Formula & Symmetry & System & Method & Cell volume per atom [Å3/atom] \\
\hline
PbSrZrSnO$_6$ & P4/mmm & external pressure of 5 GPa & SevenNet-0 (machine-learned potential) & 14.0 \\
WPb$_2$ & P6$_2$22 & biaxially strained by -2% in the (0001) plane & GGA-PBEsol & 21.2 \\